{"compound": "Co7Ti4Ge6", "space_group": "No. 229", "system": "substitutional Sn on the Co site (6-fold site), 1 in every 14 substituted", "method": "WC", "remark": "doubtful", "net spin magnetization integrated over the cell [Bohr magnetons]": 0.000}
{"compound": "Mn3Al8CdSi", "space_group": "Cm", "system": "far pair", "method": "PBEsol", "net spin magnetization integrated over the cell [Bohr magnetons]": 3.941, "maximum local spin moment [Bohr magnetons]": 1.120}
{"compound": "ScLa3O6", "space_group": "No. 38", "system": "substitutional Cl on the O site (next to 2 Sc), 1 in every 18 substituted", "method": "r2SCAN", "net spin magnetization integrated over the cell [Bohr magnetons]": 1, "maximum local spin moment [Bohr magnetons]": 0.115}
{"compound": "wurtz-stannite HgCu2SiS4", "system": "substitutional vanadium on the Cu site, 1 in every 8 substituted", "method": "PBEsol", "net spin magnetization integrated over the cell [Bohr magnetons]": 2.019, "maximum local spin moment [Bohr magnetons]": 1.882}
{"compound": "X1-Lu2SiO5", "system": "substitutional Na on the Lu site (site 2 of 2), 1 in every 8 substituted", "method": "r2SCAN", "net spin magnetization integrated over the cell [Bohr magnetons]": 2, "maximum local spin moment [Bohr magnetons]": 0.466}
{"compound": "Ga3In3Sc2N8", "space_group": "No. 8", "system": "neutral N-site vacancy (site 6 of 8), 32-atom supercell", "method": "HISS", "remark": "doubtful", "net spin magnetization integrated over the cell [Bohr magnetons]": 0.500, "maximum local spin moment [Bohr magnetons]": 0.024}
{"compound": "MnSnSe4", "system": "neutral Se vacancy (next to 1 Mn and 2 Sn) in a sheet, 36-atom cell", "method": "LDA", "remark": "doubtful", "net spin magnetization integrated over the cell [Bohr magnetons]": 15.98}
{"compound": "GaIn2P3", "space_group": "No. 25", "system": "neutral In antisite on the P site (site 1 of 4), 24-atom supercell", "method": "SCAN+rVV10", "remark": "doubtful: the moment doesn't fit the electron count, so bands are partly filled on this k-mesh", "net spin magnetization integrated over the cell [Bohr magnetons]": 0.780, "maximum local spin moment [Bohr magnetons]": 0.118}
{"compound": "L12 Pd3Cr", "space_group": "No. 221", "system": "substitutional Co on the Cr site, 1 in every 8 substituted", "method": "PBEsol", "remark": "doubtful", "net spin magnetization integrated over the cell [Bohr magnetons]": 0.554}
{"compound": "LaOH", "space_group": "No. 216", "system": "substitutional P on the O site, 1 in every 8 substituted", "method": "mBJ", "net spin magnetization integrated over the cell [Bohr magnetons]": 1, "maximum local spin moment [Bohr magnetons]": 0.396}
{"compound": "Al5PtCo2Ru2", "space_group": "No. 99", "system": "neutral Co-site vacancy (14-fold site), 40-atom supercell", "method": "PBEsol", "remark": "doubtful", "net spin magnetization integrated over the cell [Bohr magnetons]": 0.845, "maximum local spin moment [Bohr magnetons]": 0.422}
{"compound": "pseudobrookite-type Ti2MgO5", "system": "substitutional Ga on the Mg site, doped with 16.7% gallium", "method": "r2SCAN+D3(BJ)-ATM", "net spin magnetization integrated over the cell [Bohr magnetons]": 1, "maximum local spin moment [Bohr magnetons]": 0.088}
{"compound": "1T-SnS2", "system": "substitutional vanadium on the Sn site, 1 in every 9 substituted", "method": "optB88-vdW", "remark": "doubtful", "net spin magnetization integrated over the cell [Bohr magnetons]": 1}
{"compound": "Mg2InCr3S8", "space_group": "R-3m", "system": "Fe substituting for Mg, 1 in 4", "method": "r2SCAN", "remark": "not the ground state", "net spin magnetization integrated over the cell [Bohr magnetons]": 22, "maximum local spin moment [Bohr magnetons]": 3.402}
{"compound": "M-type TaLuO4", "space_group": "No. 15", "system": "substitutional Nb on the Lu site, 1 in every 4 substituted", "method": "mTASK", "net spin magnetization integrated over the cell [Bohr magnetons]": 2, "maximum local spin moment [Bohr magnetons]": 1.621}
{"compound": "Mo2SSe2Te", "space_group": "P3m1", "system": "neutral Mo vacancy (next to 3 S and 3 Se), 24-atom cell", "method": "rMS-RPBEl", "remark": "doubtful", "net spin magnetization integrated over the cell [Bohr magnetons]": 0.375, "maximum local spin moment [Bohr magnetons]": 0.087}
{"compound": "HfSrO3", "space_group": "No. 167", "system": "substitutional Sb on the Hf site, 1 in every 6 substituted", "method": "optB86b-vdW", "net spin magnetization integrated over the cell [Bohr magnetons]": 1, "maximum local spin moment [Bohr magnetons]": 0.274}
{"compound": "MgGe2O5", "space_group": "No. 15", "system": "substitutional Sb on the Ge site (4-fold site), 1 in every 8 substituted", "method": "r2SCAN", "net spin magnetization integrated over the cell [Bohr magnetons]": 1, "maximum local spin moment [Bohr magnetons]": 0.196}
{"compound": "AgAu3Cs4", "space_group": "No. 25", "system": "neutral Cs-site vacancy (next to 7 Au), 32-atom supercell", "method": "PBEsol", "remark": "doubtful", "net spin magnetization integrated over the cell [Bohr magnetons]": 0.250, "maximum local spin moment [Bohr magnetons]": 0.012}
{"compound": "PtCs2H4", "space_group": "No. 136", "system": "substitutional Cu on the Pt site, 1 in every 4 substituted", "method": "PBEsol", "net spin magnetization integrated over the cell [Bohr magnetons]": 1, "maximum local spin moment [Bohr magnetons]": 0.232}
{"compound": "MgCu2SiSe4", "space_group": "Pmn21", "system": "Re substituting for Si, 1 in 4", "method": "PBEsol", "net spin magnetization integrated over the cell [Bohr magnetons]": 1, "maximum local spin moment [Bohr magnetons]": 0.497}
{"compound": "CsBC2F8", "space_group": "No. 11", "system": "substitutional O on the F site (site 2 of 5), 1 in every 16 substituted", "method": "r2SCAN", "net spin magnetization integrated over the cell [Bohr magnetons]": 1, "maximum local spin moment [Bohr magnetons]": 0.319}
{"compound": "chalcopyrite ZnSnAs2", "space_group": "I-42d", "system": "Na substituting for Zn, 1 in 8", "method": "mBEEF", "remark": "doubtful", "net spin magnetization integrated over the cell [Bohr magnetons]": 0.190, "maximum local spin moment [Bohr magnetons]": 0.020}
{"compound": "Cs3MnH5", "space_group": "I4/mcm", "system": "neutral Li interstitial, 36-atom cell", "method": "r2SCAN", "net spin magnetization integrated over the cell [Bohr magnetons]": 19, "maximum local spin moment [Bohr magnetons]": 3.653}